Calculated properties

Task: estimate the r2SCAN result for Sn2Pt2S7Te (Cm).
Answer: volume 23.3 Å³/atom

Task: estimate the r2SCAN result for KGa2F7 (Cmmm, #65).
Answer: lowest optical phonon at the zone centre (negative if imaginary) 70.71 cm⁻¹, mean electronic relative permittivity 2.260 and long-wavelength refractive index (mean over directions) 1.504

Task: estimate the DD-RSH-CAM result for γ-InSe (R3m).
Answer: calculated band gap 1.50 eV
Measurements on it find a band gap of 1.25 eV (γ, single crystal, 298 K, PL peak energy, exfoliated multilayer flake about 20 nm thick, photoluminescence).

Q: What does PBEsol give for BeMg3Te4 (Cm)?
A: The bulk modulus is 40 GPa.

Q: What does SOGGA11 give for BaTiP2O8 (P-3m1) (remark: doubtful)?
A: The hole mass (harmonic mean over directions) is 2.658 m_e.

Q: What does LDA give for HfZr2MoN4 (Pmmm, #47) (remark: doubtful: it includes the strain energy of another functional's geometry)?
A: The formation energy is -1.78 eV/atom.

Q: What does LDA (VWN) give for RbK2LaCl6 (R3, #146) (under uniaxial strain of +4.5% in the [0001] direction)?
A: The calculated smallest direct gap is 4.558 eV.

Q: What does HISS give for Hf2Nb2Ga (I4/mmm, #139)?
A: The density of states within about 0.2 eV of the Fermi level is 0.706 states/eV per atom.

Task: estimate the r2SCAN result for SrO2 (I4/mmm).
Answer: static dielectric constant 12.3

Task: estimate the MACE-MPA-0 (machine-learned potential) result for Nb4Cr (R-3m) (remark: without LO-TO splitting).
Answer: highest zone-center phonon 225 cm-1

Task: estimate the PBEsol result for SiO2 (Ibam, #72) ((010) biaxial strain, ε_∥ = -3.6%, ε_⊥ = 0).
Answer: static dielectric constant 4.8
Measurements on unstrained SiO2 (amorphous, fused quartz) find a static permittivity of 3.9 (at 1 MHz).

Task: estimate the BEEF-vdW result for LaPtGa2Al (Imm2).
Answer: volume 20.6 Å³/atom

Task: estimate the r2SCAN+rVV10 result for Sr2MgI6 (C2/m).
Answer: volume 41.9 Å³/atom

Task: estimate the HSE06 result for AlB5N6 (R3).
Answer: calculated smallest direct gap 7.035 eV

Q: What does HISS give for BaSr2CaTe4 (P2/m, #10) (biaxially strained by -0.5% in the (100) plane)?
A: The calculated smallest direct gap is 2.617 eV.

Q: What does r2SCAN give for Na2BeGeSe4 (I-4, #82)?
A: The hole mass (harmonic mean over directions) is 0.530 m_e.

Q: What does optB88-vdW give for Cd4SSeTe2 (R3m) (remark: doubtful: it includes the strain energy of another functional's geometry)?
A: The formation energy is -0.50 eV/atom.

Task: estimate the r2SCAN result for Mn3FeNi2 (P4/mmm, #123).
Answer: magnetic moment 2.62 μB/atom

Task: estimate the EAM (force field) result for MoAu5 (Cmmm, #65) (remark: not the ground state).
Answer: volume 17.1 Å³/atom

Task: estimate the SOGGA result for Ca2AuBi (Fm-3m, #225).
Answer: volume 26.0 Å³/atom

Q: What does MN15 give for Li2BaP2 (I4/mmm, #139)?
A: The calculated smallest direct gap is 2.235 eV.

Task: estimate the HSE06 result for inverse Heusler Mn2FeAl (F-43m, #216) (remark: doubtful).
Answer: formation energy 0.04 eV/atom

Task: estimate the LDA result for Cs2KMoF6 (Fm-3m, #225).
Answer: magnetic moment 0.30 μB/atom

Q: What does PBEsol+U give for BaSr2CoSi2O8 (P-3m1, #164)?
A: The magnetic moment is 0.21 μB/atom.